DFT results

TiTe (space group #129), neutral Nᵢ, calculated in a cell of 32 atoms; r²SCAN+D3(BJ); density of states N(E) averaged over approximately EF ± 0.4 eV: 0.640 states/eV per atom
(101̄0) Zr₂Ni₄ZnAl surface (space group #164), film thickness 7.0 Å; DFT-r2SCAN; average nearest-neighbour interatomic distance: 2.419 Å; vertical distance between the film's topmost and bottommost nuclei: 5.586 Å; smallest interatomic separation: 2.363 Å
Sr₃Zn₁₁ (space group #12), neutral Oᵢ, 28-site supercell, μ_Sr at the Sr-rich limit; vdW-DF2 (remark: doubtful: it includes the strain energy of another functional's geometry); defect formation energy: -3.45 eV
CdHgSSe (space group #156); DFT-HSE06; computed largest eigenvalue gap in the neighborhood of the Fermi level: 0.695 eV; computed HOMO-LUMO energy gap ΔEHL: 0.695 eV
HfSnS₂Te₂ (space group #156), Bi_Te (site 4 of 4), on 1 of 12 sublattice sites; SCAN+rVV10; density of states N(E) averaged over approximately EF ± 0.4 eV: 0.331 states/eV per atom
Ir₄Ni (space group #166), Ag_Ni, on 1 of 7 sublattice sites; PET-OMat-S (machine-learned potential); substitution energy: 1.02 eV
(010) SnGe₂Se₂Te surface (space group #36), film thickness 9.1 Å; N12-SX; EA: 3.41 eV
(100) MnFe₃Co surface (space group #44), film thickness 6.0 Å; DFT-r2SCAN; total magnetic moment per atom: 2.74 Bohr magnetons per atom
(100) In₄GaP₅ surface (space group #82), film thickness 13.7 Å; DFT-HSE06; computed Eg (direct): 1.728 eV [experiment: bulk Ga0.2In0.8P (alloy, F-43m): band gap 1.54 eV (single crystal, 300 K, direct, absorption)]
(101̄0) Nb₂CoAl₃ surface (space group #194), film thickness 13.3 Å; WC (remark: doubtful: it includes the strain energy of another functional's geometry); surface energy per unit area: 2.23 J m⁻²
(100) NbW₄ surface (space group #12), film thickness 6.5 Å; DFT-HSE06 (remark: doubtful: it includes the strain energy of another functional's geometry); surface energy per unit area: 4.07 J m⁻²
L12 TiIr3 (space group Pm-3m), (311) surface, 4.6 Å film; DFT-r2SCAN; work function Φ: 4.54 eV
As₄S₃O (space group #1); optB88-vdW (remark: doubtful: it includes the strain energy of another functional's geometry); E_mix (ref. AsS and AsO, both C2/m): 15.45 meV atom⁻¹
(101̄0) MgZr₆Bi₂ surface (space group #189), film thickness 13.5 Å; DFT-PBEsol; work function Φ: 3.66 eV
LiCuAl2Se4 (space group I-4), neutral Li vacancy, 64-atom cell; DFT-PBEsol (remark: doubtful); total spin moment per cell: 0.328 Bohr magnetons; maximum local spin moment: 0.027 Bohr magnetons
hexagonal-diamond Ge (space group #194), Be_Ge, with 2.78% beryllium; DFT-HSE06; computed largest eigenvalue gap in the neighborhood of the Fermi level: 0.311 eV; computed HOMO-LUMO energy gap ΔEHL: 0.000 eV